NaCa2Fe2N3 [Cc, No. 9] | PBEsol | cell volume per atom 14.1 Å^3/atom
Cd2La3YO8 [Amm2, No. 38] | MACE-MPA-0 (machine-learned potential) | cell volume per atom 15.8 Å^3/atom